DFT results

At the HSE12 level, the Ga$_\text{Nb}$ defect in AlB2-type niobium diboride [P6/mmm, No. 191] (Ga doping level: 12.5%) shows a D(E) averaged from about 0.4 eV below to about 0.4 eV above E$_{F}$ of 0.283 states/eV per atom.

At the HISS level, the Ca$_{4}$PdAg (1 1 0) surface [P4/mcc, No. 124] (slab thickness = 10.4 Å) shows a work function Φ of 2.81 eV.

According to HSE06, sodium yttrium diphosphate [P2$_{1}$, No. 4] has an a-axis length of 7.091 angstrom, a b lattice parameter of 5.402 angstrom and a unit cell dimension c of 8.720 angstrom.

At the BEEF-vdW level, LaY$_{2}$Fe$_{4}$Ni$_{5}$ [C2, No. 5] (remark: doubtful: it includes the strain energy of another functional's geometry) shows a formation enthalpy of -0.20 eV atom⁻¹.

According to HSE06, the neutral Se$_\text{i}$ defect in Ag$_{2}$SnSe$_{3}$ [Cm, No. 8] (supercell size: 36 atoms) has a theoretical widest band gap in the vicinity of the Fermi level of 0.918 eV and a theoretical HOMO-LUMO gap of 0.918 eV. As measured, undoped Ag2SnSe3 (phase not stated) has a band gap of 0.81 eV (293 K, photoelectric gap, photoconductivity).

At the r2SCAN level, Cr$_{4}$InAlC$_{2}$ [P$\bar{6}$m2, No. 187] (remark: doubtful: a missing or small moment may come from starting with too little spin, or none) shows a D(E) averaged from about 0.4 eV below to about 0.4 eV above E$_{F}$ of 0.849 states/eV per atom.

According to r2SCAN+rVV10, the neutral V$_\text{C}$ defect in Sn$_{2}$Ge$_{3}$C [Cm, No. 8] (30-atom supercell, elemental reference states) (remark: doubtful: it includes the strain energy of another functional's geometry) has a defect formation energy of -1.38 eV.

According to HSE06, SrFeRhP$_{2}$ [I$\bar{4}$m2, No. 119] has a C33 of 108.1 GPa, a C44 of 38.19 GPa, a Voigt-Reuss-Hill Poisson ratio ν$_{VRH}$ of 0.248, a longitudinal sound velocity v$_{l}$ (polycrystalline) of 5.459 km s⁻¹, an aggregate shear-wave velocity V$_{S}$ of 3.158 km s⁻¹ and a θ$_{D}$ from elastic constants of 404.0 K.

At the r2SCAN level, Hg$_{5}$Se$_{2}$Te$_{3}$ [I$\bar{4}$m2, No. 119] shows a theoretical VBM–CBM gap of 0.00 eV.

At the EV93 level, Mg$_{2}$Zn$_{3}$SSe$_{4}$ [R3m, No. 160] shows a conduction-band effective mass of 0.21 m_0.

According to BLYP, a neutral W-on-Nb antisite (site 3 of 3) in TaNb3W2C3 [P3m1] (36-atom cell, from the pure elements) (remark: doubtful: it includes the strain energy of another functional's geometry) has a defect formation energy of 0.53 eV.

At the r2SCAN level, Co$_{2}$SnGe [P2$_{1}$/c, No. 14] shows an atomic volume of 14.6 Å³ per atom.